Formula  Symmetry  Case  Functional  Remark  Formation energy [eV/atom]
Mg₂NiCoSb₂  Ibam, orthorhombic  -  DFT (r2SCAN)  -  -0.31
TiMoReS₆  Cm, monoclinic  ultrathin sheet, 1 ML  HSE06+D3(BJ)  doubtful: it includes the strain energy of another functional's geometry  -0.95
Zr₂RuGa₃  P6₃/mmc, hexagonal  -  r2SCAN+SOC  doubtful: it includes the strain energy of another functional's geometry  -0.66
HfNiGe  Pnma, orthorhombic  -  DFT (PBEsol)  -  -0.81
Sr₃Pd₄Bi₂Sb₂  P3̄m1, trigonal  -  r2SCAN+D3(BJ)-ATM  -  -0.78
Ta₃Mo₃C₄N₂  P2, monoclinic  -  DFT-LDA  doubtful: it includes the strain energy of another functional's geometry  -0.75
BaRuRhP₂  I4̄m2, tetragonal  -  hybrid DFT (HSE06)  doubtful: it includes the strain energy of another functional's geometry  -1.18
Cs2AgPbBr6  I4/m  -  DFT-LDA  -  -1.44
Cs₃TlGa₂O₆  C2/m, monoclinic  -  DFT-LDA  doubtful: it includes the strain energy of another functional's geometry  -1.69
LaNi4Zn2  I4/mmm  -  DFT (PBEsol)  -  -0.25
SrHfP₂  R3m, rhombohedral  -  hybrid DFT (HSE06)  doubtful: it includes the strain energy of another functional's geometry  -1.27
BaCaAl4O8  Pm  -  BLYP  doubtful: it includes the strain energy of another functional's geometry  -3.16